First-principles data

hexagonal PbNbSe2 (space group P63/mmc, no. 194)
functional: DFT (PBEsol)
resistivity of a square wire of width 8 nm at room temperature: 40.4 micro-ohm cm

monoclinic SbBr2Cl (space group Cc, no. 9)
functional: PBE+D3
minimum directional electron effective mass: 0.51 m₀
heaviest principal electron mass: 1.01 m₀
conduction-band density of states effective mass: 2.10 m₀
energy separation to the next conduction band at the CBM: 0.64 eV
minimum energy separation to the next conduction band for states near the CBM: 0.01 eV
smallest principal effective mass of holes: 0.42 m₀

cubic ordered Mg0.25Hg0.75 (space group Pm-3m, no. 221)
functional: r2SCAN meta-GGA
net spin moment: 0.0 μ_B/atom

tetragonal Y2Sc2Ge2C (space group I4/mmm, no. 139)
functional: r2SCAN meta-GGA
ρ_calc: 4.86 g/cm³
decomposition energy ΔEd (compound minus competing phases): -110 meV atom⁻¹
cohesive energy of the solid: 5.53 eV atom⁻¹
N(EF): 0.06 per eV per atom

CuPN2 (space group I-42d)
functional: r2SCAN meta-GGA
atomic volume: 10 Å³ per atom

monoclinic BeSi2CN2 (space group Cm, no. 8)
functional: HSE06 hybrid DFT
calculated bandgap: 3.1 eV

rhombohedral RbZnH3 (space group R3m, no. 160)
functional: r2SCAN meta-GGA
net spin moment: 0.0 μ_B/atom

tetragonal YInSn2 (space group P4/mmm, no. 123)
functional: r2SCAN meta-GGA
E_f: -0.5 eV atom⁻¹